Computed values

Formula & Symmetry & System & Functional & Remark & Result \\
\hline
amorphous InGaZnO4 with a surface OH density of 6.9 nm⁻² & - & band of the Mo-Cl stretch of Cl bonded to Mo (mixed with the In-O stretch of OH bonded to Ga and In; one mode per cell) at the reacting site before the step O-H* + O-MoO2Cl* → (O)2MoO2* + HCl (earlier: MoO2Cl2 binds at O-H and loses Cl as HCl), 1.2 nm² cell & r²SCAN+rVV10 & not checked against measurements; one small patch, and a learned potential made the glass; less sure, as it couples to atoms that were held & integrated IR absorption intensity per cell, polarised along the surface normal 10 km/mol \\
hexagonal BN & - & B_N-N_B, at the measured lattice, charge -1, spin 1/2, about C1 symmetry, nucleus: B with 2 N at 1.44 to 1.49 Å and 1 B at 1.60 Å, with the most spin & DD-PBE0 on HSE06 geometries & this charge is never the stable one & a_iso(¹¹B) 1.46 MHz; b(¹¹B) (A∥ = a + 2b) 19.6 MHz; C_Q(¹¹B) 2.73 MHz; Voronoi spin population of the atom 0.298 electrons \\
monoclinic HfO2 & P21/c, monoclinic & Y_Hf-Cu_i, charge -1, spin 1/2, about C1 symmetry, nucleus: Y with 7 O at 2.17 to 2.33 Å, part of the defect, 3.39 Å from the atom with the most spin & HSE & this charge is never the stable one & Voronoi spin population of the atom 0.000 electrons \\
MnP-type NiSi (111) twin boundary with Cu in place of Ni & - & 0.88 solute atoms per nm² & LAK + Landauer transport & the same calculation in r2SCAN missed its lab check on pure metals' clean boundaries; may not be converged & Δγ_GB (specific resistance change from the clean GB) -0.020 fΩ m²; AR 1.60 fΩ m²; average reflection probability R 49.3 %; conductance per area from the Landauer formula 0.3076 ×10¹⁵ S/m² \\
AlN & P63mc & ordered alloy with Bi on 1 of 8 N sites, wurtzite structure, neutral Al8N7Bi cell of symmetry P3m1, in tension along [0001], other stresses relaxed & HSE06 on r²SCAN geometries & on a coarse k-mesh that may miss the band edges & band gap at the r2SCAN peak stress (highest occupied to lowest unoccupied level, zero if the solute adds carriers) 0.60 eV \\
tetragonal P42/nmc ZrO2 with Zn substituting 3.12% of the cation sites and charge-compensating vacancies on 1.56% of the O sites & - & clamped to the polar phase's (001) plane at -2% biaxial strain, in its own lowest orientation, one quasi-random Zr31ZnO63 cell & HSE06 on r²SCAN+rVV10 geometries & not checked against measurements & HOMO energy relative to the polar Pca2_1 film, anion-aligned -0.11 eV; CBM position referenced to the CBM of the polar Pca21 film, using anion alignment 0.29 eV \\
substrate-free Hf0.5Zr0.5O2 film 6 cation layers thick, cut parallel to the (101) plane of the tetragonal P42/nmc crystal & - & indexed on a 3.6 × 3.6 × 5.2 Å cell, Hf and Zr in alternate planes, with 2 H2O taken up on each face, doped with 2 La for Hf and 1 O vacancy per 45 Å² cell, dopants in the second cation layer at the face with the higher vacuum level before doping & LDA on r²SCAN+rVV10 geometries & the same calculation in r2SCAN+rVV10 missed its lab check; the doped film is only metastable with the dopants in the middle & segregation energy E_seg relative to the centre of the film (negative if favourable) -0.288 eV per La \\
initially bare Si-Co-Si-trilayer-terminated CoSi2(111) after adsorption of 0.9 N per nm² & - & 1.10 nm² cell & r²SCAN+rVV10 & a rebuilt layer, which a real surface needn't reach; r2SCAN+rVV10's magnetism here may be an artefact & back bonds broken per computational cell 3 \\